First-principles data

* cubic gallium monoarsenide, nearest-neighbor Si_{As}–V_{As} pair, charge -1, spin 1/2, about C1 symmetry, nucleus: Ga with 3 As at 2.51 to 2.65 Å and 1 Ga at 2.90 Å, 3.57 Å from the atom with the most spin: r²SCAN on HSE06 geometries (remark: this charge is never the stable one) net spin on the atom (in its Voronoi cell) 0.041 electrons
* Zn substituting for Cu at the coincidence interface of Al-terminated θ-CuAl2(001) with TiN(001), one solute atom per 0.72 nm², matched at 1:4 surface cells, rotated by 0°, TiN strained by 0.3% and 0.3%: r²SCAN (remark: this method missed its lab check; an idealized interface, with no sites tried inside the TiN) Rice-Wang change in the work of separation per solute atom (negative if embrittling) (solute on the CuAl2 fracture surface) -0.23 eV, change in the work of separation per area (solute on the CuAl2 fracture surface) -0.05 J/m²
* cristobalite-like germanium(IV) selenide [#122], Co_{Ge} defect: r²SCAN+rVV10 (remark: this charge state isn't settled) distance from the Co atom to its nearest neighbour, Se (charge +1) 2.20 Å, displacement of the Co atom from the lattice site (charge +1) 0.02 Å, distance from the Co atom to its nearest neighbour, Se (charge 0) 2.26 Å, displacement of the Co atom from the lattice site (charge 0) 0.04 Å, distance from the Co atom to its nearest neighbour, Se (charge -1) 2.32 Å, displacement of the Co atom from the lattice site (charge -1) 0.01 Å
* α-Al2O3 [R-3c], F on O's site next to Y on Al's site, charge 0, spin 1/2, about C1 symmetry, nucleus: O with 4 Al at 1.87 to 2.07 Å, 2.97 Å from the atom with the most spin: r²SCAN on HSE06 geometries (remark: this charge is never the stable one) quadrupole coupling eQVzz/h of ¹⁷O 2.08 MHz, net spin on the atom (in its Voronoi cell) 0.043 electrons
* Q³ α-cristobalite SiO2(101) surface (4.9 SiOH nm⁻²), band of the bend of OH bonded to Hf and Si (one mode per cell) at the reacting site after the step O-HfCl3* + Me2NNH2 → O-HfCl2(NHNMe2)* + HCl (earlier: HfCl4 binds at O-H and loses Cl as HCl), in-plane cell area of 1.6 nm²: r²SCAN+rVV10 (remark: the product may have lower forms) share of the named motion in the band 60 %
* hydroxylated anatase TiO2(001) with 4.7 terminal OH/nm², reaction OH* + AcOH → OAc* + H2O (surface group's replacement), A = 1.28 nm² per surface cell: RPBE//r²SCAN+rVV10 (remark: not checked against measurements; a higher saddle may lie on the way; the saddle covers only a later part of the step; the saddle covers only part of the step) reverse barrier (from the adsorbed products) -0.12 eV
* step N2O* → NO* + N* on DMPD-precovered Ru(0001) (1.3 DMPD/nm²), 1.59 nm² cell, dmpd: 2,4-dimethylpentadienyl: RPBE//rev-vdW-DF2 (remark: the clean surface's value is doubtful; the clean surface's cell may differ in width) energy of the transition state less that on the clean surface, both relative to the gas -0.12 eV
* hexagonal AlCTa2 [#194], B_{i} defect, host C forced off its site and replaced there by B, exposed to 1 bar B2H6 + 1 bar H2, compound formation suppressed: RPBE on rescaled r²SCAN geometries (remark: not checked against measurements; the lowest interstitial has a host atom off its site, which may take a high barrier to reach; in the undisturbed crystal it would dissolve less, bind to vacancies more strongly and perhaps move faster) log10 of the solubility in B atoms per host atom (100 °C) -7.3
* alpha-gallium mononitride, N_{Ga} defect, charge +3, Cs symmetry, local vibrational mode: the 4th highest of 6, mostly of atoms other than the defect's N, in a phonon gap: r²SCAN share of the mode's kinetic energy (on an N 1.31 Å from the defect's N) 0.35, share of the mode's kinetic energy (on an N 1.40 Å from the defect's N, the higher in share of 2 such) 0.29, share of the mode's kinetic energy (on an N 1.40 Å from the defect's N, the lower in share of 2 such) 0.29
* polar orthorhombic (Pca21) Hf0.5Zr0.5O2 with Ba on 3.12% of the cation sites and W on 3.12% of the cation sites, stress-free, one quasi-random Hf15Zr15BaWO64 cell: DFT-LDA (remark: not checked against measurements) lattice constant a 5.216 Å, lattice constant b 5.023 Å, lattice constant c 5.040 Å
* elemental silicon-I, nearest-neighbor In_{Si}–O_{i} pair, net spin moment: 0 μB for charge +1, 1 μB for charge 0: HSE (remark: such energies were too low in their lab check) vertical emission energy if radiative (electron capture at charge +1) 0.69 eV, vertical photoionization energy (hole release from charge +1) 0.45 eV
* HfZrO4 (hafnium zirconate) [#7], nearest-neighbor Mg_{Hf}–Sc_{Hf} pair, polar orthorhombic phase, Hf and Zr in alternate (001) planes, charge -1, atom: Mg with 7 O at 1.98 to 2.39 Å, part of the defect: r²SCAN ΔSCF (remark: such values missed their lab check, which had only other elements; the frozen core may make Mg's shifts 10 to 20% too large) core-level Mg 2p binding-energy shift (relative to Mg on Hf's site at charge -2) 0.00 eV, initial-state part of the Mg 2p shift (relative to Mg on Hf's site at charge -2) 0.04 eV, final-state (screening) part of the Mg 2p shift (relative to Mg on Hf's site at charge -2) -0.04 eV
* all-amorphous HfO2-on-In3GaZn2O8 stack, O atom (bonded to 3 In at 2.16 to 2.39 Å and 1 Hf at 2.19 Å; 4.6 Å from the defect's centre; 1.1 Å into the amorphous In3GaZn2O8 from the interface) at an O vacancy (charge 0; 0.5 Å into the amorphous In3GaZn2O8 from the interface) in a stack: HSE (remark: one small model of the interface) intrinsic-atomic-orbital (IAO) charge of O (ground state) -0.84 e
* perovskite SrTiO3 with 4 Sr replaced by Ba and 4 Ti by Hf in a supercell of 8 formula units, single SQS, fully relaxed, space group Cc, pseudocubic a ≤ b ≤ c: DFT-LDA (remark: not checked against measurements; omits the quantum motion that keeps real SrTiO3 non-polar; includes local shifts around the defects) mean polar displacement of Ti along a 0.059 Å, mean polar displacement of Ti along b 0.088 Å, mean polar displacement of Ti along c 0.088 Å
* Ir(111) (clean), band of the symmetric Ir-O stretch of OH bonded to two Ir (one mode per cell) at the reacting site after the step H2O → OH* + H* (H2O dissociates at a bond to H), in-plane cell area of 1.0 nm²: GGA-PBEsol (remark: such values missed their lab check in r2SCAN+rVV10; the product may have lower forms) harmonic wavenumber 442 cm-1
* reaction of neutral HF with SiF3-CH2Cl in water that breaks the Si-C bond (cluster model of an as-made or post-plasma low-k film), associative pathway, 3 additional explicit waters, etchant concentration 1 mol/L: LC-ωPBE-D3(BJ)/SMD//B3LYP-D4 (remark: this method missed its lab check) Gibbs energy of the reactant complex relative to the separated reactants (25 °C) 29.0 kJ/mol, Gibbs energy of the first transition state relative to the separated reactants (Si-F forms, Si-O forms and H transfer, 25 °C) 61.8 kJ/mol, Gibbs energy of the intermediate relative to the separated reactants (adduct, 25 °C) 28.1 kJ/mol, Gibbs energy of the second transition state relative to the separated reactants (Si-C breaks and H transfer, 25 °C) 133.5 kJ/mol, Gibbs energy of the product complex relative to the separated reactants (25 °C) -87.5 kJ/mol
* TaN [P-62m], Mn migration by the vacancy mechanism, on Ta's site, paired with a vacancy of Ta: RPBE on r²SCAN geometries (remark: not checked against measurements; activation energies built on it missed their lab check) migration barrier (within the (001) plane) 3.86 eV, upper bound on the migration barrier (in all three dimensions) 4.55 eV, top of the highest hop in which the guest moves (above the lowest guest-vacancy pair) 1.03 eV
* In3AlAs4 [P-43m], Er on In's site, an ordered alloy, in the growth that favours it most, with chemical potentials relative to the elements of -2.84 eV for Er and 0 eV for In: r²SCAN+rVV10 with HSE06 band edges (remark: the guest's 4f shell is frozen; not checked against measurements) formation energy with Fermi level at valence band top (charge 0) 1.68 eV, formation energy with Fermi level in mid gap 1.68 eV
* metathesis reaction Ti(CH3)Br3 + Al(CH3)3 → Ti(CH3)2Br2 + Al(CH3)2Br in the gas phase: PBE0-D3(BJ)//ωB97X-D3(BJ) (remark: not checked against measurements; a lower saddle may exist) transition-state enthalpy at 298 K (relative to the separated reactants, singlet path, step 2 of 2) -6.5 kJ/mol
* pristine Mo(110) after an uptake of 14.3 F atoms nm⁻², recoil ejection of F from the surface, 5.598 eV primary knock-on atom F in the topmost position, 2 F–Mo bonds to the slab, directed along the normal toward vacuum, 0.84 nm² cell, 0 K, one simulation: r²SCAN molecular dynamics rise of the F (at 7.41 fs) 0.54 Å, rise of the F (at 16.27 fs) 1.06 Å, rise of the F (at 25.51 fs) 1.50 Å, rise of the F (at 39.66 fs) 2.03 Å, rise of the F (at 56.27 fs) 2.57 Å
* the gas-phase protolysis TaH(CH3)2Cl2 + H2 → TaH2(CH3)Cl2 + CH4: CCSD(T)//ωB97X-D3(BJ) (remark: the same calculation in ωB97M-V missed its lab check on transition metals' reaction enthalpies) reaction enthalpy at 298 K -6.6 kJ/mol
* Br transfer to the surface (WBr5* → WBr4* + Br*) on the Si-terminated (112) slab of tetragonal WSi2 with a preadsorbed I layer of 5.6 atoms nm⁻², in-plane cell area 1.24 nm²: r²SCAN+rVV10//rev-vdW-DF2 (remark: the same calculation in rev-vdW-DF2 missed its lab check on clean surfaces' barriers; the layer has a lower arrangement that the search missed; the surface itself rearranges; the layer rearranges into a higher form than its reference, and a lower one may exist; may include a further rebuilding of the surface; any barrier to entering the layer is left out) energy of the transition state relative to the gas-phase reactant -0.41 eV
* adsorbed SiH3N(CH3)2 on Si/Ti-terminated Ti5Si3(0001): optB88-vdW//rev-vdW-DF2 (remark: the same calculation in rev-vdW-DF2 missed its lab check on binding energies; the program warned about an electronic state) harmonic free energy of adsorption at 10 Pa (200 °C) -1.50 eV, harmonic free energy of adsorption at 10 Pa (300 °C) -1.19 eV, harmonic free energy of adsorption at 10 Pa (400 °C) -0.89 eV
* cubic Ni3Al (trinickel aluminide) [#221], nitrogen trapped by the aluminum vacancy, N-Ni coordination number 5, one Ni leaves its site to form the antisite Ni_Al: PBEsol on rescaled r²SCAN geometries (remark: not checked against measurements; run without spin, though r2SCAN would give the crystal moments) binding energy of interstitial N to the vacancy (positive if they attract, without zero-point energy) 0.54 eV, binding energy of interstitial N to the vacancy (positive if they attract, with zero-point energy from r2SCAN) 0.55 eV
* bare, unpassivated (10-10) AlN, C atom (in C6O5W; bonded to O and W; one of 4 alike) of reacted W(CO)6 (split into C6O5W (on Al and N) and O (on Al)), coverage = 1.08/nm2: r²SCAN ΔSCF on r²SCAN+rVV10 geometries (remark: its lab check passed, but had no case like this; other products may be lower; less sure, as electrons probably drifted into a level that the hole pulls down) core-level C 1s binding energy (from the vacuum level of the adsorbate-free surface, calibrated to one measured line) 291.77 eV
* InGaZnO4 with an amorphous structure, O atom (bonded to 2 In and 1 Ga; to 2 In and 2 Ga without the defect; 3.11 Å from the defect) at an O vacancy holding one H (charge -1; as H on metal; the missing O was bonded to 1 Ga and 3 Zn; nearest metals Zn at 1.6 Å, Zn at 1.8 Å, Ga at 1.9 Å, Zn at 2.0 Å and In at 3.4 Å): HSE06 on r²SCAN geometries (remark: such values missed their lab check; a learned potential made the glass; metals trap two of the electrons, and in HSE06 such forms are almost never as stable as charge +1; the sign means little, as η is near 1) quadrupole coupling C_Q of ¹⁷O 3.92 MHz
* the gas-phase dissociative ionization e⁻ + SiCl3(StBu) → SiCl2(StBu)⁺ + Cl + 2 e⁻: CCSD(T)//ωB97X-D3(BJ) (remark: not checked against measurements) thermochemical threshold energy at 0 K 11.45 eV
* 4H-SiC(0001) surface with 1 ML OH (one per outermost Si atom), ordered monolayer of the aminosilane C11H19NSi (O-H* + R-SiMe2(NMe2) → O-SiMe2R* + HNMe2, R = benzyl), Γ = 2.44 molecules nm⁻², 1/cell: BEEF-vdW on rev-vdW-DF2 geometries (remark: this kind of calculation missed its lab check; on the hexagonally stacked one of this polytype's two terraces; such changes were mostly too negative; the uncoated slab has two close forms, which differ in work function) change in work function on coating (the step in the vacuum level, with no band bending) 0.21 eV
* reaction Al(CH3)2BrCl* → Al(CH3)2Cl* + Br* on Al-terminated D023-ZrAl3(110): optB88-vdW//rev-vdW-DF2 (remark: the same calculation in rev-vdW-DF2 missed its lab check; DFT didn't follow the whole path) activation barrier from the adsorbed reactant 0.48 eV
* amorphous In-Zn oxide (In:Zn = 1:5), Zn atom (bonded to 4 O; 3.75 Å from the defect) at interstitial H (charge -1; as H on metal; nearest metals In at 1.8 Å, Zn at 1.8 Å, Zn at 2.8 Å, Zn at 2.9 Å and Zn at 3.0 Å): r²SCAN (remark: such values missed their lab check; a learned potential made the glass; usually not the lowest form at this charge) quadrupole coupling C_Q of ⁶⁷Zn -20.6 MHz, field-gradient asymmetry η 0.83
* the reaction AlH3(N(CH3)3)* → AlH2(N(CH3)3)* + H* on Al-terminated RuAl(100) precovered with 5.6 Cl per nm², 1.07 nm² cell: harmonic transition-state theory on rev-vdW-DF2 (remark: this method missed its lab check on clean surfaces' barriers; the search may have missed a lower arrangement of the layer; any barrier to entering the layer is left out; may be too fast, as any rise to the separated fragments isn't counted) log10 of the reaction probability per collision from the gas (300 °C, if the layer doesn't block it) 0.0
* near-interface N vacancy in Si3N4/GaN(1-100), 2.5 Å deep in the a-Si3N4 layer measured from interface 2, bonded to 3 Si: r²SCAN (remark: one site in one model; the same calculation in HSE06 missed its lab check) effective correlation energy U (charge +1) 2.26 eV, effective correlation energy U (charge 0) 0.74 eV